Simulation summary

PBEsol predicts that the neutral F vacancy in rhombohedral YCuF6 [R-3, no. 148] (32-atom cell) has a total magnetic moment per cell of 7 Bohr magnetons and a maximum site-projected spin moment of 1.155 Bohr magnetons.

r2SCAN predicts that an Ag substitutional on Mn (next to 4 Al and 4 Mn) in cubic Mn2CoAl [F-43m, no. 216] (25% Ag) has a total magnetic moment per cell of 13.99 Bohr magnetons and a maximum site-projected spin moment of 3.753 Bohr magnetons.

HSE06 predicts that a Rb substitutional on Ba in double perovskite Ba2NiOsO6 (1 in 8) has a total magnetic moment per cell of 15 Bohr magnetons and a maximum site-projected spin moment of 1.768 Bohr magnetons.

r2SCAN predicts that a vanadium substitutional on Ti in karrooite (magnesium dititanate) (1 in 12) has a total magnetic moment per cell of 1 Bohr magnetons and a maximum site-projected spin moment of 0.774 Bohr magnetons.

PBEsol predicts that the neutral Ga vacancy (site 2 of 3) in rhombohedral InGa3Al3N7 [R3m, no. 160] (42-atom cell) has a total magnetic moment per cell of 3 Bohr magnetons and a maximum site-projected spin moment of 0.571 Bohr magnetons.

PBEsol gives a C substitutional on N in rhombohedral ordered Sr2NBr0.5I0.5 [R-3m, no. 166] (1 in 8) a total magnetic moment per cell of 1 Bohr magnetons.

BEEF-vdW gives a Pt substitutional on Li (site 3 of 3) in beta-lithium orthotantalate (1 in 12) a total magnetic moment per cell of 0.999 Bohr magnetons and a maximum site-projected spin moment of 0.665 Bohr magnetons.

PBEsol gives the neutral Sn vacancy (next to 3 Ge and 1 Sn) in trigonal Sn3GeSi8 [P3m1, no. 156] (48-atom cell) (remark: doubtful) a total magnetic moment per cell of 0.370 Bohr magnetons and a maximum site-projected spin moment of 0.017 Bohr magnetons.

PBEsol gives a Sb substitutional on S (site 2 of 10) in triclinic AgZn3InS5 [P1, no. 1] (1 in 20) a total magnetic moment per cell of 1 Bohr magnetons and a maximum site-projected spin moment of 0.226 Bohr magnetons.

LDA predicts that a neutral Sc vacancy in ScMnAlS4 [Imma] (28-atom cell) (remark: doubtful) has a total magnetic moment per cell of 0.008 Bohr magnetons and a maximum site-projected spin moment of 3.878 Bohr magnetons.

r2SCAN predicts that a Bi substitutional on S (next to 1 Ge) in tetragonal Sr2ZnGe2OS6 [P-421m, no. 113] (1 in 12) has a total magnetic moment per cell of 1 Bohr magnetons and a maximum site-projected spin moment of 0.371 Bohr magnetons.

HISS predicts that a Bi substitutional on S (site 2 of 6) in rhombohedral Hg2Zn5S6Te [R3m, no. 160] (1 in 18) (remark: doubtful) has a total magnetic moment per cell of 0.500 Bohr magnetons and a maximum site-projected spin moment of 0.087 Bohr magnetons.

r²SCAN+D3(BJ) predicts that an In substitutional on Hf in monoclinic hafnium oxide (1 in 8) has a total magnetic moment per cell of 1 Bohr magnetons and a maximum site-projected spin moment of 0.188 Bohr magnetons.

PBEsol predicts that the neutral N vacancy (next to 3 In, 2 Sc and 1 Y) in monoclinic YScIn2N4 [P2/m, no. 10] (32-atom cell) (remark: doubtful) has a total magnetic moment per cell of 0.396 Bohr magnetons and a maximum site-projected spin moment of 0.034 Bohr magnetons.

rMS-RPBEl predicts that Cl substituting for F (site 4 of 5) in NaZr2VF11 [C2/m] (1 in 22) has a total magnetic moment per cell of 6 Bohr magnetons and a maximum site-projected spin moment of 2.679 Bohr magnetons.

vdW-DF2 predicts that a Ge substitutional on N in rhombohedral Lu2C3N6 [R32, no. 155] (1 in 18) has a total magnetic moment per cell of 1.002 Bohr magnetons and a maximum site-projected spin moment of 0.220 Bohr magnetons.